First-principles data

With r²SCAN+rVV10//rev-vdW-DF2, we obtain for the reaction Ti(N(CH3)2)3(Cp)* → Ti(cyclo[CCHCHCHCH])(N(CH3)2)3* + H* on Si/Ti-terminated C54-TiSi2(131) (axes a < b < c) (remark: the same calculation in rev-vdW-DF2 missed its lab check; the barrier may be too low, as DFT didn't follow the whole path) an apparent activation barrier, referenced to the gas-phase reactant of -2.01 eV.
Calculations on the reaction Cu(PMe3)2* + Br* → Cu vacancy + CuBr(PMe3)2(g) at a top Cu atom (originally bonded to 3 Br) on CuBr(110) surface (1.78 nm² supercell) with RPBE//r²SCAN+rVV10 (remark: not checked against measurements; a state may be metastable; the whole slab distorted, so it may not be the real surface) yield an E_des of the etch product of -0.05 eV.
With r²SCAN+rVV10, we obtain for the reaction SiH2Cl2 → SiH2Cl* + Cl* (dissociative adsorption) on clean Ta(110) (1.23 nm² supercell) (remark: not checked against measurements) an energy of the product at the best site found, relative to the separated reactants of -4.17 eV.
Calculations on a surface Ta atom (bonded to 4 N, and to P of the adsorbate; 0.7 Å below the adsorbate-free surface's top heavy atom; one of 2 alike) beside reacted PCl3 (split into P (on N and Ta) and 3 × Cl (on Ta)) on bare cubic TaN(100), distorted (coverage 0.65 per nm²) with r²SCAN on r²SCAN+rVV10 geometries (remark: the thin slab distorts; the surface is metastable, as it has a lower form; other products may be lower) yield a ground-state QTAIM charge of Ta of 1.60 e and an atoms-in-molecules (AIM) charge on Ta with the core vacancy present and its charge counted of 1.03 e.
Calculations on vacancy-compensated Nd-doped Pca2₁ HfO2, Nd on 6.25% of cation sites and vacancies on 1.56% of O sites ((001) layer under equibiaxial strain of 0%, one Hf30Nd2O63 special quasi-random cell, domain-wall-free switching with interchange of spacer and polar sublayers) with r²SCAN+rVV10 (remark: not checked against measurements) yield an energy barrier for polarization reversal of 55.1 meV per formula unit, an E_reversed − E_initial (dopants fixed in place) of 25.3 meV per formula unit and a spontaneous polarisation along c, taken as half the switched charge of 48.3 μC cm⁻².
Calculations on the aqueous cleavage of the Sc-N bond of Sc(OH)F(H2O)-NHSc(OH)2(H2O) (a cluster model of ScN) by HF with H3O⁺ (3 further explicit waters, etchant at 1 mol/L, its parts already together, a path on which the metal first binds the new group) with PBE0-D3(BJ)/SMD//B3LYP-D4 (remark: this method missed its lab check; the metal has fewer neighbors than in many solids, so may react far more easily than its film; the metal may hold too few waters; ωB97M-V's barriers on metals are below measured ones; forms with a further bridge, which can be much lower, were left out) yield an activation free energy at 25 °C (largest rise from the reactants or any earlier minimum) of 46.9 kJ mol⁻¹ and a log10 of the reaction rate per bond in 1/s from the Eyring equation at 25 °C with the preassociated etchant complex at 1 M of 4.6.
With harmonic transition-state theory on optB88-vdW//rev-vdW-DF2, we obtain for the reaction Cu(hfac)(vtms)* → Cu(CF3C(O)CC(CF3)O)(vtms)* + H* on Al-terminated θ-CuAl2(001) precovered with 13.7 H per nm² (1.83 nm² cell, hfac: hexafluoroacetylacetonate, vtms: vinyltrimethylsilane, SiC5H12) (remark: the same calculation in rev-vdW-DF2 missed its lab check on clean surfaces' barriers; the surface itself rearranges; the layer rearranges into a higher form than its reference, and a lower one may exist; it may split as it lands; the barrier may be far too high, as the path may not begin at the reactant's lowest pose; may include a further rebuilding of the surface; may be too fast, as any rise to the separated fragments isn't counted) a log10 of the forward rate constant in s⁻¹ at 200 °C of -18.4, a log10 of the forward rate constant in s⁻¹ at 300 °C of -12.9 and a log10 of the forward rate constant in s⁻¹ at 400 °C of -9.0.
With HSE06 ΔSCF on r²SCAN+rVV10 geometries, we obtain for a surface N atom (bonded to 3 Al, and to Pt of the adsorbate; 0.1 Å above the adsorbate-free surface's top heavy atom; one of 2 alike) beside adsorbed Pt(MeCp)Me3 (with a ligand detached from its metal) on bare AlN(10-10) (coverage 1.08 per nm²) (remark: its lab check passed, but had no case like this; partly dissociated, with a bond stretched by over 18%) a ΔBE(N 1s) vs. the substrate peak of -0.22 eV.